Simulation summary

a free-standing HfO2 slab (parent phase: antipolar orthorhombic Pbca, orientation: (001), cation layers: 5) (indexed on a 10.0 × 5.2 × 5.0 Å cell, bare) was studied in one-shot HSE06 on r2SCAN+rVV10 orbitals and geometries (remark: this method missed its lab check; the k-mesh can miss a band edge), where its ionisation energy I from bulk Ev (mean of top and bottom faces) equals 8.61 eV.
a free-standing (111) film of 5 cation layers cut from polar orthorhombic (Pca21) ZrO2 (polar axis c, 1×2 cell, with 3 × (OH⁻ added on the positive face and H⁺ added on the negative face) per 92 Å² cell) was studied in one-shot HSE06 on r2SCAN+rVV10 orbitals and geometries (remark: not checked against measurements; sensitive to the arrangement of H; the k-mesh can miss a band edge), where its IP of the P+ surface equals 7.12 eV, its ionization energy (IE) at the face with negative polarization charge equals 6.45 eV, its EA of the positively polarized surface equals 2.01 eV, its χ (P⁻ surface) equals 1.35 eV and its calculated band gap (counting any surface states) equals 5.10 eV.
a freestanding (-111)-oriented monoclinic Hf0.5Zr0.5O2 (P21/c) thin film with a thickness of 3 cation layers (Hf and Zr in alternate planes, bare) was studied in one-shot HSE06 on r2SCAN+rVV10 orbitals and geometries (remark: this method missed its lab check; the k-mesh can miss a band edge), where its ionisation energy I from bulk Ev (mean of top and bottom faces) equals 7.94 eV.